DFT results

Mo2C in Pbcn, dissolved Li, rich limits set by the pure elements or spontaneous vacancies, ignoring other compounds
functional: r²SCAN
remark: this method missed its lab check
equilibrium activation energy of diffusion by Mo vacancies, from its most stable site (Mo-rich): 5.13 eV
equilibrium activation energy of diffusion by Mo vacancies, from its most stable site (C-rich): 4.88 eV

Mo$_3$Si in Pm$\bar{3}$n, Os solute, rich limits set by the pure elements or spontaneous vacancies, ignoring other compounds
functional: PBEsol on r²SCAN geometries
remark: the same calculation in r2SCAN missed its lab check; this route is in doubt
equilibrium activation energy of diffusion by Mo vacancies, from its most stable site (Mo-rich): 5.29 eV
equilibrium activation energy of diffusion by Mo vacancies, from its most stable site (Si-rich): 4.38 eV